Calculated properties

tetragonal Ir2NiO6 [P4_2/mnm, tetragonal] by HSE06 -> sizes of the largest moments within atomic spheres (Ni) 1.67 μB, sizes of the largest moments within atomic spheres (Ir) 0.72 μB
GdAg3Br6 [C2] by r²SCAN+rVV10 -> nearest neighbours (Ag–Br) 2.81 Å, nearest neighbours (Gd–Br) 2.83 Å
tetragonal As4Co3CuLa2 [P-4m2, tetragonal] by r²SCAN -> plasma frequency 3.30 eV, rms Fermi velocity 4.69 ×10⁵ m/s, resistivity times mean free path 22.2 ×10⁻¹⁶ Ω m², lowest plasma frequency 1.52 eV, highest plasma frequency 3.90 eV, resistivity times mean free path along best axis 15.9 ×10⁻¹⁶ Ω m²
tetragonal Cu4NiS4 [I-42m, tetragonal] by r²SCAN with spin–orbit coupling -> orbital moments (spins along c, Ni) 0.085 μB, orbital moments (spins along a, Ni) 0.088 μB
tetragonal Au8Zn [I4/mmm, tetragonal] by r²SCAN -> mean interband ε2 from 800 to 2500 nm 16
L12 LaPd3 [Pm-3m, cubic] by r²SCAN -> field gradient Vzz (La) 0.00 ×10²¹ V/m²
Sb4Se3SI4 [Pm] by r²SCAN+rVV10 -> volume 31.6 Å³ per atom
cubic HgRbTeTl [F-43m, cubic] by r²SCAN shifted to the HSE06 gap with spin–orbit coupling -> direct absorption at 589 nm 30 per μm, efficiency of an ideal solar cell 0.5 μm thick by direct absorption 32.7 %
hexagonal Al9CaIr2 [P6/mmm, hexagonal] by r²SCAN -> resistivity times mean free path along worst axis 35.0 ×10⁻¹⁶ Ω m²
hexagonal BGe3Zr5 [P6_3/mcm, hexagonal] by r²SCAN -> field gradient Vzz (Ge) -7.66 ×10²¹ V/m², field gradient's asymmetry (Ge) 0.99, quadrupole coupling size (Ge) 36.3 MHz, highest NQR line (Ge) 5.54 MHz, field gradient Vzz (B) 0.58 ×10²¹ V/m², field gradient's asymmetry (B) 0.00
rhombohedral DyFO [R-3m, rhombohedral] by r²SCAN -> nearest neighbours (Dy–O) 2.26 Å, nearest neighbours (Dy–F) 2.41 Å
tetragonal In5NiSc [P4/mmm, tetragonal] by r²SCAN -> energy of formation -0.31 eV per atom